Computed values

crystal; space group; case; theory; remark; result
diamond cubic Si; Fd-3m; interstitial C next to interstitial C (C_i–C_i), charge -1, C2h symmetry, local vibrational mode: the 3rd highest of 5; RPBE at r2SCAN's lattice; -; harmonic mode frequency ω (64-site supercell, Brillouin zone sampled at one point) 728 1/cm
OH-terminated α-cristobalite SiO2(101) with 4.9 single Si-OH groups per nm²; -; "band of the C-C stretch of CH bonded to two C and Hf (the higher in wavenumber of 2 such; 2 modes per cell) at the reacting site before the step O-Hf(C5H5)(NMe2)2* → O-HfH(C5H5)(NMe2)* + MeN=CH2 (earlier: HfCp(NMe2)3 binds at O-H and loses NMe2 as HNMe2), 1.6 nm² cell"; r2SCAN+rVV10; such values missed their lab check in r2SCAN+rVV10; "intensity-weighted mean harmonic frequency 1394 1/cm; harmonic band position after H → D exchange 1365 1/cm"